Ba2PtInO6 (#225) by DFT (r2SCAN) -> wavelength of the dip in reflectivity 600 nm, reflectance at the dip 14 %
Ca2MnB10 (#55) by DFT (r2SCAN) -> maximum local spin magnetic moment μ_spin within a sphere 2.66 Bohr magnetons, mean spin-splitting energy over the uppermost 1 eV of the occupied bands 0.057 eV, average spin splitting within 1 eV above the conduction band minimum 0.049 eV, total energy of the lowest non-AM ordering minus that of the lowest AM ordering 3.3 meV per magnetic atom
Co6GeSi (P4/mmm) by DFT (r2SCAN) -> ρλ along the worst axis 9.57 ×10⁻¹⁶ Ω m², spin polarization of the current 62 %
Pd2RhO6 (#136) by DFT (r2SCAN) -> plasma frequency 2.68 eV, root-mean-square Fermi velocity 2.78 ×10⁵ m/s, product of resistivity and mean free path 22.3 ×10⁻¹⁶ Ω m², min. plasma freq. 2.56 eV, largest principal value of ωp 2.73 eV, electrical resistivity times electron mean free path (ρ·λ) for transport along the best axis 22.2 ×10⁻¹⁶ Ω m²